We ran PET-MAD-S 1.6 (machine-learned potential) on NbSiAs (space group P4/nmm) and found that its frequency of the lowest Γ-point optical mode (negative values denote imaginary frequencies) is 116.2 1/cm.
We ran PBEsol on In₆AlAs₆Sb (space group R3m) (2 GPa) and found that its frequency of the lowest Γ-point optical mode (negative values denote imaginary frequencies) is 21.92 1/cm.
When α-TiPt (+1.5% [001] uniaxial strain) is calculated with r2SCAN, the frequency of the lowest Γ-point optical mode (negative values denote imaginary frequencies) is 68.25 1/cm.
When Y₂SbTe (space group P4/mmm) is calculated with PET-OMAD-S (machine-learned potential), the frequency of the lowest Γ-point optical mode (negative values denote imaginary frequencies) is 50.92 1/cm.
We ran PET-MAD-S 1.6 (machine-learned potential) on InN (-1.6% [11-20] uniaxial strain) and found that its frequency of the lowest Γ-point optical mode (negative values denote imaginary frequencies) is 84.72 1/cm.
When CrNi₂ (space group P6₃/mmc) (in the CrRh₂ lattice) is calculated with HSE06 (remark: doubtful), the frequency of the lowest Γ-point optical mode (negative values denote imaginary frequencies) is 60.31 1/cm.
We ran HSE06 on Li₂TlAsI₆ (space group R-3) and found that its frequency of the lowest Γ-point optical mode (negative values denote imaginary frequencies) is 25.57 1/cm.
We ran r²SCAN+D3(BJ) on C₃BrN (space group P2₁/m) (remark: doubtful: it relaxed to a cell whose proportions differ from the given one's by over 8%) and found that its frequency of the lowest Γ-point optical mode (negative values denote imaginary frequencies) is 39.63 1/cm.
When AgMg₂AlTe₄ (space group I-42m) (1.5 GPa) is calculated with r2SCAN, the frequency of the lowest Γ-point optical mode (negative values denote imaginary frequencies) is 36.62 1/cm, the average electronic part of the relative permittivity is 6.073 and the orientationally averaged refractive index in the long-wavelength limit is 2.464.
When AlGa₃Se₄Te₂ (space group Cm) is calculated with HSE06, the frequency of the lowest Γ-point optical mode (negative values denote imaginary frequencies) is 42.30 1/cm.
We ran PET-MAD-S 1.6 (machine-learned potential) on VRuBi (space group F-43m) and found that its frequency of the lowest Γ-point optical mode (negative values denote imaginary frequencies) is 180.7 1/cm.
We ran r2SCAN on WN₂ (space group Fd-3m) ((001) biaxial strain, ε = +2.4%) and found that its frequency of the lowest Γ-point optical mode (negative values denote imaginary frequencies) is 95.27 1/cm, its Tr(κL)/3 at 300 K is 6.408 W/m-K, its 300 K lattice thermal conductivity (LTC) transverse to the c axis is 6.745 W/m-K, its lattice contribution to the c-axis thermal conductivity at 300 K is 5.735 W/m-K and its average κL at 300 K (isotopically pure) is 6.420 W/m-K.
When Mg₄SnSiO₈ (space group P3m1) is calculated with PET-OMAD-S+D3(BJ) (machine-learned potential), the frequency of the lowest Γ-point optical mode (negative values denote imaginary frequencies) is 87.39 1/cm, the Tr(κL)/3 at 300 K is 3.078 W/m-K, the 300 K lattice thermal conductivity (LTC) transverse to the c axis is 3.012 W/m-K, the lattice contribution to the c-axis thermal conductivity at 300 K is 3.209 W/m-K and the average κL at 300 K (isotopically pure) is 3.107 W/m-K.
We ran PET-OMat-S (machine-learned potential) on MnCo₂Ge (space group Fm-3m) (10 GPa) and found that its frequency of the lowest Γ-point optical mode (negative values denote imaginary frequencies) is 234.0 1/cm.
We ran PBEsol on GeSi10C (space group P3m1) and found that its frequency of the lowest Γ-point optical mode (negative values denote imaginary frequencies) is 64.19 1/cm.
We ran PBE0 on KZn₂BO₃Cl₂ (space group R32) and found that its frequency of the lowest Γ-point optical mode (negative values denote imaginary frequencies) is 46.30 1/cm.
When YAg₂Zn₂ (space group I4/mmm) ((110) biaxial strain, ε = -2.4%) is calculated with r2SCAN, the frequency of the lowest Γ-point optical mode (negative values denote imaginary frequencies) is 93.08 1/cm.
When Co4PtAl5 (space group P4/mmm) (+2.25% shear strain between [110] and [001]) is calculated with PBEsol, the frequency of the lowest Γ-point optical mode (negative values denote imaginary frequencies) is 60.00 1/cm.
We ran PBEsol on YTlGeBr₆ (space group P312) and found that its frequency of the lowest Γ-point optical mode (negative values denote imaginary frequencies) is 19.92 1/cm, its average electronic part of the relative permittivity is 4.414, its orientationally averaged refractive index in the long-wavelength limit is 2.101 and its double refraction (ne − no) is -0.113.
When orthorhombic LaInO₃ (-0.75% [100] uniaxial strain) is calculated with PBEsol, the frequency of the lowest Γ-point optical mode (negative values denote imaginary frequencies) is 66.63 1/cm, the average electronic part of the relative permittivity is 4.943 and the orientationally averaged refractive index in the long-wavelength limit is 2.223.
When Ag₂TeI₆ (space group R-3) is calculated with rVV10, the frequency of the lowest Γ-point optical mode (negative values denote imaginary frequencies) is 21.69 1/cm.
When rhombohedral Ba₂BiTaO₆ (10 GPa) is calculated with PBEsol, the frequency of the lowest Γ-point optical mode (negative values denote imaginary frequencies) is 34.77 1/cm, the average electronic part of the relative permittivity is 5.726, the orientationally averaged refractive index in the long-wavelength limit is 2.393 and the double refraction (ne − no) is -0.032.
When VGe₂ (space group I4/mmm) is calculated with PET-OMat-S (machine-learned potential), the frequency of the lowest Γ-point optical mode (negative values denote imaginary frequencies) is 156.2 1/cm.
When Ga4NPSbAs (space group I-4) is calculated with PET-OMat-S (machine-learned potential), the frequency of the lowest Γ-point optical mode (negative values denote imaginary frequencies) is 86.32 1/cm.